formula & symmetry & system & method & remark & result \\
\hline
Ag$_5$Ba$_6$ & Immm & - & r²SCAN & - & average volume per atom 37.0 A^3/atom \\
CdN$_{10}$OP$_6$ & C2/m & - & r2SCAN+rVV10 & - & average volume per atom 10.7 A^3/atom \\
praseodymium rhodium germanide (PrRhGe2) & Cmcm, #63 & (001) surface & r²SCAN & - & surface energy per unit area 1.13 J m-2 \\
MgCu4Sn-type MgNdNi$_4$ & - & - & r²SCAN & 4f moments left out; the magnetic order is undecided & total magnetic moment per atom 0.11 Bohr magnetons per atom \\